{"formula": "YRu4Sn6", "sg": "I-42m", "case": "(101) surface, ending in half a plane of Sn over YSn and, on the other side, ending in half a plane of Sn over Ru", "xc": "r2SCAN", "surface energy γ̄ (mean of top and bottom surfaces) [J/m²]": 1.53, "tensile surface stress averaged over both faces and all in-plane directions [N/m]": 0.5}
{"formula": "In2SbAs (001)", "sg": "P-4m2, tetragonal", "case": "In-terminated, with As beneath and, on the other side, Sb-terminated, with In beneath", "xc": "r2SCAN+rVV10", "surface energy γ̄ (mean of top and bottom surfaces) [J/m²]": 0.87, "tensile surface stress averaged over both faces and all in-plane directions [N/m]": 0.8}
{"formula": "magnetite (Fe3O4)", "sg": "Fd-3m", "case": "(311) surface, ending in 4 O over Fe and, on the other side, ending in Fe over 4 O", "xc": "r2SCAN", "surface energy γ̄ (mean of top and bottom surfaces) [J/m²]": 1.18, "tensile surface stress averaged over both faces and all in-plane directions [N/m]": -0.3}
{"formula": "Mn3V(PO4)6", "sg": "R3", "case": "(10-11) surface, ending in O (out of PO) over Mn, P (out of PO) and O and, on the other side, ending in O (out of PO) over O, P (out of PO) and 2 O", "xc": "r2SCAN", "remark": "The work function lies outside the usual range, so it may be wrong", "surface energy γ̄ (mean of top and bottom surfaces) [J/m²]": 1.17, "tensile surface stress averaged over both faces and all in-plane directions [N/m]": -0.3}